| compound | symmetry | method | electron band mass [m_e] |
|---|---|---|---|
| Rb2In4O7 | P-31m | r²SCAN | 0.29 |
| LaCoO3 | P-1 | r²SCAN | 4.04 |